{"compound": "Zr2Mo2C3(11-20) slab", "space_group": "R3m, no. 160", "system": "t_film = 6.3 Å", "method": "r2SCAN+SOC", "D(E) averaged from about 0.2 eV below to about 0.2 eV above EF [states/eV per atom]": 0.620}
{"compound": "Cs2PbSbH", "space_group": "P21/m", "system": "(010) surface, 7.0 Å film", "method": "rMS-RPBEl", "remark": "doubtful: it includes the strain energy of another functional's geometry", "surface energy σ [J/m2]": 0.16}
{"compound": "Ag4CuIn", "space_group": "P4/mmm, no. 123", "method": "DFT-PBEsol", "volume [A^3/atom]": 16.7}
{"compound": "PdAgSn2", "system": "(11-20) film, thickness of about 10 Å, with substitution of the outermost Sn by Sb", "method": "optB88-vdW", "D(E) averaged from about 0.2 eV below to about 0.2 eV above EF [states/eV per atom]": 0.387}
{"compound": "orthorhombic platinum silicide(110) slab", "space_group": "Pnma, no. 62", "system": "t_film = 7.6 Å", "method": "r2SCAN+SOC", "work function φ [eV]": 4.87, "experiment": "PtSi (Pnma): work function 4.97 eV"}
{"compound": "HfNi6Ge6(10-11) slab", "space_group": "P6/mmm, no. 191", "system": "t_film = 7.6 Å", "method": "DFT-PBEsol", "D(E) averaged from about 0.2 eV below to about 0.2 eV above EF [states/eV per atom]": 0.804}
{"compound": "MgScPd5Pt", "space_group": "I2_12_12_1, no. 24", "method": "DFT (LDA)", "D(E) averaged from about 0.4 eV below to about 0.4 eV above EF [states/eV per atom]": 0.840}
{"compound": "Cs2TlCl5", "space_group": "I4mm", "method": "DSH", "computed largest energy gap near the Fermi level [eV]": 5.373, "computed gap between the highest occupied and lowest unoccupied levels [eV]": 5.373}
{"compound": "PtNi2Ga(100) slab", "space_group": "I-4m2, no. 119", "system": "t_film = 5.6 Å", "method": "DFT (r2SCAN)", "D(E) averaged from about 0.2 eV below to about 0.2 eV above EF [states/eV per atom]": 1.192}
{"compound": "double perovskite Cs2NaBiF6", "method": "HSEsol", "computed largest energy gap near the Fermi level [eV]": 6.355, "computed gap between the highest occupied and lowest unoccupied levels [eV]": 6.355}
{"compound": "CsAuC2(110) slab", "space_group": "P4/mmm, no. 123", "system": "t_film = 16.7 Å", "method": "DFT (LDA)", "E_vac − E_CBM [eV]": 3.13}
{"compound": "Pt6Ni5Si", "space_group": "Cmmm, no. 65", "method": "r2SCAN+rVV10", "E_form [eV atom⁻¹]": -0.24}
{"compound": "BaSr3RhAu", "space_group": "Pmm2", "method": "PET-OMat-S (machine-learned potential)", "frequency of the highest optical mode at Γ in the computed cell [cm⁻¹]": 130.7}
{"compound": "MgRh3In2", "space_group": "P4/mmm, no. 123", "method": "PET-MAD-S 1.6 (machine-learned potential)", "incompressibility [GPa]": 133}
{"compound": "Zr2TiO6(100) slab", "space_group": "P4_2/mnm, no. 136", "system": "t_film = 7.1 Å", "method": "r2SCAN-L", "remark": "doubtful: it includes the strain energy of another functional's geometry", "surface energy σ [J/m2]": 1.19}
{"compound": "TiSn3S6Se2", "space_group": "R-3m", "system": "Cl substituting for Se, 1 in 4", "method": "MACE-MPA-0+D3(BJ) (machine-learned potential)", "energy of substitution [eV]": -1.10}
{"compound": "Hf3TiS4Se4", "space_group": "Pm", "system": "sheet, 1 layer", "method": "DFT (LDA)", "E_vac − E_VBM [eV]": 5.85}
{"compound": "Cs2MoBr6", "space_group": "Fm-3m, no. 225", "system": "sulfur at the bromine position (SBr), 1 out of 24", "method": "DFT (r2SCAN)", "D(E) averaged from about 0.4 eV below to about 0.4 eV above EF [states/eV per atom]": 0.249, "spin polarization around the Fermi energy [%]": 99.08, "net spin magnetisation per cell [μ_B]": 7, "largest local magnetic moment (spin contribution) [μ_B]": 1.635}
{"compound": "Pd2AuTe6", "space_group": "P-31m, no. 162", "system": "neutral palladium-on-tellurium antisite (PdTe), 27 atoms per supercell, pure elements as reference", "method": "SOGGA11", "remark": "doubtful: it includes the strain energy of another functional's geometry", "energy of formation [eV]": 0.76}
{"compound": "MgHfO3", "space_group": "R-3", "system": "neutral Hf-on-Mg antisite, 40-atom cell, from the pure elements", "method": "DFT (LDA)", "remark": "doubtful: it includes the strain energy of another functional's geometry", "energy of formation [eV]": 1.81}
{"compound": "CrPd4Au4", "space_group": "I4/mmm, no. 139", "method": "BEEF-vdW", "remark": "not the ground state", "computed bandgap energy [eV]": 0.00}
{"compound": "FeCr2Se4(110) slab", "space_group": "C2/m, no. 12", "system": "t_film = 13.6 Å", "method": "DFT (r2SCAN)", "D(E) averaged from about 0.2 eV below to about 0.2 eV above EF [states/eV per atom]": 0.460, "spin polarization around the Fermi energy [%]": 12.74, "largest local magnetic moment (spin contribution) [μ_B]": 3.271}
{"compound": "HfCoGe(001) slab", "space_group": "Pnma, no. 62", "system": "t_film = 10.7 Å", "method": "DFT (LDA)", "work function φ [eV]": 4.00}
{"compound": "CsLiCdO2", "space_group": "C2/m", "method": "MN12-L", "remark": "doubtful", "hole effective mass (harmonic mean over directions) [m_e]": 2.371}
{"compound": "Zr2NbIn", "space_group": "P4/mmm", "system": "(110) surface, 12.4 Å film", "method": "optB86b-vdW", "D(E) averaged from about 0.2 eV below to about 0.2 eV above EF [states/eV per atom]": 1.210}
{"compound": "Cs2AgAuBr5Cl", "space_group": "Fmm2, no. 42", "method": "DFT (r2SCAN)", "electron band mass [m_e]": 0.34}
{"compound": "CuBiO3", "space_group": "Pnma", "system": "(100) surface, 13.2 Å film", "method": "DFT-PBEsol", "work function φ [eV]": 5.20}
{"compound": "CeFe4B4", "space_group": "P42/n", "method": "r2SCANh", "remark": "doubtful", "computed largest energy gap near the Fermi level [eV]": 0.661, "computed gap between the highest occupied and lowest unoccupied levels [eV]": 0.661}
{"compound": "Ga2AlAs3", "space_group": "P31m, no. 157", "system": "silicon at the gallium position (SiGa) (site 1 of 2), 1 out of 12", "method": "DFT (r2SCAN)", "lattice parameter a [Å]": 6.937, "unit-cell edge length c [Å]": 6.573, "average of the 4 shortest interatomic distances from the doping site [Å]": 2.398, "ΔV_atom/V_atom [%]": 0.100}
{"compound": "NiSeS", "space_group": "R-3m, no. 166", "system": "sheet, 2-layer stack", "method": "r2SCAN+D3(BJ)", "D(E) averaged from about 0.2 eV below to about 0.2 eV above EF [states/eV per atom]": 0.461}
{"compound": "Zr3ZnP", "space_group": "Cmcm, no. 63", "method": "DFT-PBEsol", "volume [A^3/atom]": 19.2}
{"compound": "TaW2S4Te2", "space_group": "Cm, no. 8", "method": "r2SCAN-L", "D(E) averaged from about 0.4 eV below to about 0.4 eV above EF [states/eV per atom]": 0.348}